Simulation summary

compound	symmetry	functional	bulk modulus [GPa]
MgNi4O8 (magnesium nickel oxide)	R-3m, no. 166	r2SCAN+U	118